First-principles data

Within ωB97X-D3(BJ), the reactant complex (RC) for the ligand-exchange reaction IrF<sub>6</sub> + Zn(C<sub>2</sub>H<sub>5</sub>)<sub>2</sub> → Ir(C<sub>2</sub>H<sub>5</sub>)F<sub>5</sub> + Zn(C<sub>2</sub>H<sub>5</sub>)F in the gas phase (quartet) is found to have an entropy at 298 K and 1 bar relative to the separated reactants of -133.4 J/(mol K), a F-Zn distance (additional bond between the two reactants) of 2.08 Å, a F-Zn Mayer bond order (additional bond between the two reactants) of 0.28, a total Hirshfeld charge on the first reactant's atoms of -0.46 e and a net spin population on the first reactant's atoms of 2.01.

Within HSE06, the Σ11 (332)[1-10] symmetric tilt grain boundary in diamond-cubic Ge (remark: from thin grains and few k-points, so it can be tenths of an eV off; may depend on the cell's size) is found to have a calculated band gap of 0.59 eV, a highest occupied level relative to the bulk valence band maximum of -0.12 eV and a lowest empty level relative to the bulk conduction band minimum of -0.24 eV.

Within RPBE ΔSCF on r2SCAN+rVV10 geometries, a C atom (in C2H6N; bonded to 3 H and N; one of 2 alike) of reacted Ta(NMe2)5 (split into C8H24N4Ta (on Si and Ti) and C2H6N (on Ti)) on clean C54 TiSi<sub>2</sub>(001) surface (coverage 0.64 per nm²) (remark: its lab check passed, but had no case like this; the thin slab distorts; the surface is metastable, as it has a lower form; other products may be lower) is found to have a core-level C 1s binding energy (from the Fermi level, calibrated to one measured line) of 285.45 eV.

Within PW6B95-D3(BJ)//ωB97X-D3(BJ), the ligand redistribution Al(C<sub>2</sub>H<sub>5</sub>)<sub>3</sub>(g) + Si<sub>2</sub>H<sub>6</sub>(g) → AlH(C<sub>2</sub>H<sub>5</sub>)<sub>2</sub>(g) + CH<sub>3</sub>CH<sub>2</sub>SiH<sub>2</sub>SiH<sub>3</sub>(g) (remark: not checked against measurements) is found to have an activation enthalpy at 298 K (from separated reactants, singlet path) of 65.7 kJ/mol.

A Hf atom (bonded to 4 N, and to O of the surface) of intact adsorbed Hf(NEtMe)4 on dried amorphous SiO<sub>2</sub> substrate with exposed, strained silicon sites and 1.4 × 10¹⁴ free OH groups per cm² (coverage 0.69 per nm²) was studied in r2SCAN ΔSCF on r2SCAN+rVV10 geometries (remark: not checked against measurements; one small patch, and a learned potential made the glass; the surface is metastable, as it has a lower form; at best metastable, as a reacted form is lower; less sure for a transition metal in a compound), where its core-level Hf 4f7/2 binding-energy shift (relative to Hf bonded to 4 N in gaseous Hf(NEtMe)4) equals 1.44 eV, its initial-state part of the Hf 4f7/2 shift (relative to Hf bonded to 4 N in gaseous Hf(NEtMe)4) equals 2.08 eV and its final-state (screening) part of the Hf 4f7/2 shift (relative to Hf bonded to 4 N in gaseous Hf(NEtMe)4) equals -0.64 eV.

An interstitial C atom in HfSi (hafnium monosilicide) in No. 62 was studied in PBEsol + defect scattering theory (remark: not checked against measurements; only the initial slope, as a whole at.% may add far less; spin-orbit coupling would change it), where its residual resistivity in the dilute limit (averaged over directions) equals 56.2 μΩ cm per at.%.

Within PBE0-D3(BJ)//ωB97X-D3(BJ), the polar dissociation of an isolated SOI<sub>2</sub> molecule to SI<sub>2</sub>⁺ and O⁻ by electron impact (remark: not checked against measurements) is found to have a thermochemical threshold energy at 0 K of 11.08 eV.

An O atom (bonded to 3 In and 1 Zn; 3.45 Å from the defect) at an O vacancy holding two H (charge +2; as one H on metal and a hydroxyl; the missing O was bonded to 2 In, 1 Ga and 1 Zn; nearest metals In at 1.6 Å, Ga at 2.4 Å, In at 2.5 Å, Zn at 2.8 Å and In at 3.7 Å) in non-crystalline In–Ga–Zn oxide with [In]:[Ga]:[Zn] = 4:1:1 was studied in LAK on r2SCAN geometries (remark: such values missed their lab check; a learned potential made the glass; the sign means little, as η is near 1), where its quadrupole coupling C_Q of ¹⁷O equals 1.30 MHz.